* SrCaMnNbO6 (I-4m2): r²SCAN+U electron DOS effective mass 2.2 m_e, effective density of states for electrons at T = 300 K 8.2e+19 cm^-3, energy offset of the next same-spin conduction band 0.67 eV, effective mass (holes) 0.71 m_e, hole density-of-states effective mass 1.6 m_e, hole effective density of states (Nv) at 300 K 5.2e+19 cm^-3
* triclinic C22H18N2O4 (#2): r²SCAN+rVV10 electron DOS effective mass 7.9 m_e, effective density of states for electrons at T = 300 K 5.6e+20 cm^-3, CB1–CB2 separation 0.25 eV, effective mass (holes) 3.2 m_e, hole density-of-states effective mass 5.9 m_e, hole effective density of states (Nv) at 300 K 3.6e+20 cm^-3
* triclinic Gd6CrSi2S14 (#1): DFT (r2SCAN) electron DOS effective mass 5.4 m_e, effective density of states for electrons at T = 300 K 3.1e+20 cm^-3, energy offset of the next same-spin conduction band 0.01 eV, effective mass (holes) 39 m_e, hole density-of-states effective mass 11 m_e, hole effective density of states (Nv) at 300 K 8.9e+20 cm^-3
* TlAg2IrCl6 (R-3): r²SCAN+rVV10 electron DOS effective mass 2.2 m_e, effective density of states for electrons at T = 300 K 7.9e+19 cm^-3, CB1–CB2 separation 0.14 eV, effective mass (holes) 2.0 m_e, hole density-of-states effective mass 4.0 m_e, hole effective density of states (Nv) at 300 K 2e+20 cm^-3
* trigonal RbInW2O8 (#164): DFT (r2SCAN) electron DOS effective mass 14 m_e, effective density of states for electrons at T = 300 K 1.3e+21 cm^-3, CB1–CB2 separation 0.22 eV, effective mass (holes) 3.7 m_e, hole density-of-states effective mass 10 m_e, hole effective density of states (Nv) at 300 K 8.1e+20 cm^-3
* monoclinic Cs2BaCd2O4 (#12): DFT (r2SCAN) electron DOS effective mass 0.45 m_e, effective density of states for electrons at T = 300 K 7.5e+18 cm^-3, CB1–CB2 separation 1.96 eV, effective mass (holes) 3.3 m_e, hole density-of-states effective mass 7.6 m_e, hole effective density of states (Nv) at 300 K 5.3e+20 cm^-3
* rhombohedral Ba6Sc2W3O18 (#166): DFT (r2SCAN) electron DOS effective mass 8.9 m_e, effective density of states for electrons at T = 300 K 6.7e+20 cm^-3, CB1–CB2 separation 0.01 eV, effective mass (holes) 4.0 m_e, hole density-of-states effective mass 6.6 m_e, hole effective density of states (Nv) at 300 K 4.2e+20 cm^-3
* trigonal CsSrTmBr6 (#149): r²SCAN+rVV10 electron DOS effective mass 7.2 m_e, effective density of states for electrons at T = 300 K 4.8e+20 cm^-3, CB1–CB2 separation 0.01 eV, effective mass (holes) 10 m_e, hole density-of-states effective mass 11 m_e, hole effective density of states (Nv) at 300 K 8.8e+20 cm^-3
* monoclinic C3H5Cl3MnN2 (#15): r²SCAN+rVV10 electron DOS effective mass 6.7 m_e, effective density of states for electrons at T = 300 K 4.4e+20 cm^-3, energy offset of the next same-spin conduction band 0.00 eV, effective mass (holes) 9.5 m_e, hole density-of-states effective mass 7.3 m_e, hole effective density of states (Nv) at 300 K 5e+20 cm^-3
* Li3FeV(PO4)2F2 (P-1): r²SCAN+U electron DOS effective mass 10 m_e, effective density of states for electrons at T = 300 K 8e+20 cm^-3, energy offset of the next same-spin conduction band 1.27 eV, hole density-of-states effective mass 18 m_e, hole effective density of states (Nv) at 300 K 1.9e+21 cm^-3, separation of the two highest valence bands in the VBM spin channel 0.64 eV
* ZrVF6 (Fm-3m): r²SCAN+U electron DOS effective mass 5.0 m_e, effective density of states for electrons at T = 300 K 2.8e+20 cm^-3, energy offset of the next same-spin conduction band 0.07 eV, effective mass (holes) 12 m_e, hole density-of-states effective mass 16 m_e, hole effective density of states (Nv) at 300 K 1.6e+21 cm^-3
* C16H16ClNO2 (P-1): r²SCAN+rVV10 electron DOS effective mass 9.5 m_e, effective density of states for electrons at T = 300 K 7.4e+20 cm^-3, CB1–CB2 separation 0.03 eV, effective mass (holes) 7.3 m_e, hole density-of-states effective mass 4.7 m_e, hole effective density of states (Nv) at 300 K 2.5e+20 cm^-3